First-principles data

Formula & Space group & Case & Functional & Remark & Result \\
\hline
gaseous Cu(NHMe) & - & name: (methylamido)copper & ωB97M-V//ωB97X-D3(BJ) & - & weight of N-centered 2p orbitals in the vertical-ionization hole orbital 72 %; weight of H-centered 1s orbitals in the vertical-ionization hole orbital 9 %; weight of Cu-centered 3d orbitals in the vertical-ionization hole orbital 8 %; weight of Cu-centered 4s orbitals in the vertical-ionization hole orbital 6 %; r$_{rms}$ (ionized orbital, vertical ionization) 1.5 angstrom \\
2H-MoTe$_{2}$ & - & Si incorporated on the Mo sublattice & HSE06 hybrid DFT & - & E(+/0) - E$_{VBM}$ 0.29 eV; E$_{CBM}$ - E(+/0) 0.92 eV; E(0/−) - E$_{VBM}$ 0.62 eV; E$_{CBM}$ - E(0/−) 0.59 eV \\
reaction Hacac* → acac* + H* on Si-terminated CoSi2(111) & - & Hacac: acetylacetone (enol), acac: acetylacetonate & harmonic transition-state theory on RPBE//rev-vdW-DF2 & - & log10 of the reverse rate constant in s⁻¹ at 300 °C, per site at unit coverages 4.9; reactive sticking coefficient at 300 °C (log10) -11.2 \\
the gas-phase dissociative electron attachment e⁻ + SiH3Br → SiH2Br⁻ + H & - & - & PBE0-D3(BJ)//ωB97X-D3(BJ) & not checked against measurements & thermochemical threshold at 0 K 1.76 eV \\
H-covered Si(001)-2×1 with unrebonded SB steps & - & reaction GeH2(g) + H* → GeH3* (insertion in a surface bond) at a surface Si atom at a step's edge, 4.73 nm² cell & transition-state theory on ωB97M-V//r2SCAN+rVV10 & not checked against measurements & log₁₀ of the rate of crossing the barrier from the gas, per free site, in s⁻¹, at p = 1 Torr and T = 400 °C 4.4; log₁₀ of the rate of crossing the barrier from the gas, per free site, in s⁻¹, at p = 1 Torr and T = 600 °C 4.0; log₁₀ of the rate of crossing the barrier from the gas, per free site, in s⁻¹, at p = 1 Torr and T = 800 °C 3.7; log₁₀ of the rate of crossing the barrier from the gas, per free site, in s⁻¹, at p = 1 Torr and T = 1000 °C 3.6; lg(k/s⁻¹), adsorbed state → TS, at 400 °C 9.8; lg(k/s⁻¹), adsorbed state → TS, at 600 °C 10.4 \\
the reaction WOCl4* + Zn* → WOCl3* + ZnCl* on W(110) & - & - & optB88-vdW//rev-vdW-DF2 & the same calculation in rev-vdW-DF2 missed its lab check; only an estimate, as no saddle converged; the top lies below the separated reactants or products & activation energy relative to the separately adsorbed reactants -0.01 eV \\
Ni-doped monoclinic ZrO$_{2}$ (P21/c) with Ni on 6.25% of cation sites and charge-compensating vacancies on 3.12% of O sites & - & cell and ions relaxed to zero stress, single Zr$_{30}$Ni$_{2}$O$_{62}$ SQS cell & DFT-LDA & not checked against measurements & min(a$_{pc}$, b$_{pc}$, c$_{pc}$) 5.091 angstrom; intermediate pseudo-cubic cell parameter 5.150 angstrom; longest pseudocubic lattice parameter 5.248 angstrom \\
Zr-Cu-Zn compound Zr$_{3}$Cu$_{2}$Zn & Fd-3m, no. 227 & - & r2SCAN meta-GGA & - & a 11.860 angstrom \\
gas-phase ion-pair formation e⁻ + Ru(acac)2(CO) → Ru(acac)2⁻ + CO⁺ + e⁻ & - & acac: acetylacetonato & ωB97M-V//ωB97X-D3(BJ) & not checked against measurements & thermochemical threshold at 0 K 14.78 eV \\
silicon–potassium neutral-atom pair in isolation & - & lowest electronic state obtained, classical binary collision, repulsive part of the potential only, potassium on silicon at rest, incident energy in the lab frame & scalar-relativistic r2SCAN & not checked against measurements & −(1/N)(dE/dx)_n at E = 239 eV 395 eV Å²; −(1/N)(dE/dx)_n at E = 718 eV 637 eV Å²; −(1/N)(dE/dx)_n at E = 2392 eV 909 eV Å²; −(1/N)(dE/dx)_n at E = 7176 eV 1170 eV Å² \\
Ga-As bond breaking by H$_{3}$PO$_{4}$(aq) in GaAs modeled as a Ga(OH)$_{2}$(H$_{2}$O)-AsH$_{2}$ cluster & - & 1 further explicit water, etchant at 1 mol/L, a path on which the metal first binds the new group & PBE0-D3(BJ)/SMD//B3LYP-D4 & this method missed its lab check; includes the metal's uptake of water; the metal may hold too few waters & ΔG‡(TS1) vs. separated reactants (Ga–O formation, 25 °C) 5.0 kJ/mol; ΔG for forming the first intermediate, with the bond unbroken and a new non-water ligand on the metal, from the separate reactants at 25 °C -46.6 kJ/mol; Gibbs free energy of TS2 (2 H transfers) relative to the separated reactants at 25 °C 9.8 kJ/mol; Gibbs energy of the 2nd intermediate with respect to the infinitely separated reactants at 25 °C (bond retained, new group other than water coordinated to the metal) -10.2 kJ/mol; G$_{rel}$ of the product complex (25 °C, reference: infinitely separated reactants) -24.8 kJ/mol \\
the gas-phase dissociation ZrEtCl3 → ZrCl3 + C2H5 & - & - & r2SCAN-D4//ωB97X-D3(BJ) & not checked against measurements & D_0 2.64 eV \\
reaction between AlH(CH$_{3}$)$_{2}$ and Co(tmeda)Cl$_{2}$ giving AlH(CH$_{3}$)$_{2}$Cl and Co(tmeda)Cl on the Al/Co-terminated (110) facet of CoAl (all species adsorbed) & - & tmeda: tetramethylethylenediamine & r2SCAN+rVV10//rev-vdW-DF2 & this method puts whole depositions too far uphill; the energy of spin polarization is rev-vdW-DF2's; the slab's lower magnetic state isn't used & ΔE of reaction with adsorbates at infinite separation -0.58 eV \\
4H-SiC & P63mc & Cl on C's site next to interstitial N, 4H polytype, charge 0, Cs symmetry, local vibrational mode: the only one found about its light atoms & r2SCAN meta-GGA & - & harmonic vibrational wavenumber 1163 cm^-1; ν̃_harm (¹⁴N → ¹⁵N at the defect's N) 1135 cm^-1 \\
amorphous HfO$_{2}$ with 6.7 F/nm² & - & reaction HfH* + F* + H2(g) → HfH2* + HF(g) at a top Hf atom (originally bonded to 5 F and 1 O), A = 1.19 nm² per surface cell & HSE06-D3(BJ)//r2SCAN+rVV10 & not checked against measurements; one patch of a glass that a learned potential made; the surface is metastable, as it has a lower form & ΔE$_{rxn}$ for the ligand-uptake step 1.84 eV \\
amorphous Ga-Zn oxide (Ga:Zn = 1:2) & - & Ga atom (bonded to 4 O at 1.80 to 1.91 Å), defect-free, quenched sample 1 & LAK on r2SCAN geometries & such values missed their lab check; a learned potential made the glass & C_Q (e²qQ/h) of ⁷¹Ga 17.9 MHz \\
otherwise clean Si(001)-2×1, with its top layer of Ge & - & reaction SiH3* → SiH2* + H* (decomposition of an adsorbed fragment; the group's H moves to a surface Ge atom that is three or more bonds from its site, and its Si atom bonds to a surface Ge atom that is two bonds from its site) at the two atoms of one dimer (Ge-SiH3 and Ge-H), 2.36 nm² cell & r2SCAN+rVV10 & not checked against measurements & reaction energy into the product at the optimal site identified -0.33 eV \\
lutetium gold silicide LuAuSi & P-6m2, no. 187 & r2SCAN-relaxed structure & HSE06 + Boltzmann transport with a constant mean free path & the same calculation in r2SCAN missed its lab check; the mean Hall coefficient's sign depends on the scattering that is assumed & ordinary R$_{H}$ at 295 K (H ∥ a, low-field limit, negative if electron-like) -28.1 ×10⁻¹⁰ m³/C; low-field ordinary R$_{H}$ (295 K, H ∥ c) 27.5 ×10⁻¹⁰ m³/C; directional mean of the ordinary Hall coefficient for ω$_{cτ}$ ≪ 1 at 295 K (R$_{H}$ < 0 for electrons) -9.58 ×10⁻¹⁰ m³/C \\
single Cu atom on Se-deficient freestanding monolayer 1T-PtSe$_{2}$, with a closest pair of Se atoms removed from the top and bottom surfaces & - & - & RPBE on r2SCAN+rVV10 geometries & the same calculation in r2SCAN+rVV10 missed its lab check & E$_{b}$ at the lowest-energy site, relative to the free atom (positive = bound) 2.79 eV; energy relative to an adatom on the pristine sheet at its deepest site -1.59 eV \\
dication [Pt(NH$_{3}$)(H$_{2}$O)$_{3}$]²⁺ in water & - & square-planar coordination, spin singlet & ωB97M-V/SMD//B3LYP-D4 with no outer waters & - & intrinsic atomic orbital (IAO) charge of the Pt atom 0.92 e; intrinsic atomic orbital charge on the ammonia ligand 0.37 e; average H2O ligand charge (IAO) 0.24 e; partial charge on the most positive H atom from intrinsic atomic orbital analysis 0.459 e \\
B-site tin with a neighboring hydrogen adatom in a substrate-free single layer of h-BN & - & - & HSE06 hybrid DFT & depends on the cell's size; not checked against measurements & formation energy when neutral (from α-Sn, H2 gas and α-B) 4.36 eV \\
a-In–Ga–Zn–O with cation ratio In:Ga:Zn = 4:2:3 & - & O atom (bonded to 3 In and 1 Zn; 3.11 Å from the defect) at an O vacancy holding one H (charge -1; as H on metal; the missing O was bonded to 3 In and 1 Zn; nearest metals In at 1.9 Å, In at 2.2 Å, In at 2.2 Å, In at 2.4 Å and Zn at 2.9 Å) & r2SCAN meta-GGA & not checked against measurements; a learned potential made the glass; it may ionize in a larger cell; metals trap two of the electrons, and in HSE06 such forms are almost never as stable as charge +1; without the cell's charged background, about 0.2 eV higher per unit of positive charge; with the core hole its sign may differ & O 1s binding energy shift in the initial-state approximation, relative to the O mean in the pristine film -0.11 eV; change in the atom's initial-state O 1s binding energy on introducing the defect 0.07 eV \\
tin–bismuth neutral-atom pair in isolation & - & lowest-lying state found, measured from the free-atom dissociation limit & scalar-relativistic LDA & not checked against measurements; lacks spin-orbit coupling, which matters here & interaction potential at an internuclear distance of 1.2 Å 146.7 eV; interaction potential at an internuclear distance of 1.3 Å 94.48 eV; interaction potential at an internuclear distance of 1.4 Å 61.06 eV; interaction potential at an internuclear distance of 1.5 Å 39.32 eV; interaction potential at an internuclear distance of 1.6 Å 24.95 eV; interaction potential at an internuclear distance of 1.8 Å 8.838 eV \\
methyl-terminated amorphous SiO$_{2}$ with residual OH (2.8 Si-CH$_{3}$ and 1.4 OH per nm²), a model of SiOCH & - & reaction O-H* + Ru(EtCp)2 → O-Ru(EtCp)* + EtCpH (Ru(EtCp)2 = bis(ethylcyclopentadienyl)ruthenium) at a full inhibitor layer of (diethylamino)trimethylsilane (bound by SiMe3(NEt2) + H* → SiC3H9* + C4H11N; 0.7 per nm²), surface cell area 1.45 nm², p = 10 Pa & transition-state theory on optB88-vdW//r2SCAN+rVV10 & not checked against measurements; one patch of a glass that a learned potential made; the slab may have a lower form; with estimated vibrations & Arrhenius parameter E$_{a}$ for the rate constant from the adsorbed state at 250 °C 2.31 eV; log10 of the forward rate constant from the adsorbed state (s⁻¹) at 250 °C -9.1; log10 k$_{r}$ (reverse reaction, k$_{r}$ in s⁻¹) at 250 °C 6.9; E$_{A}$ (Arrhenius) for volatile product desorption at 250 °C 1.35 eV; log10 k in s⁻¹ for the product desorption step at 250 °C 6.2; lg of the reactive collision probability at the surface at 250 °C -18.8 \\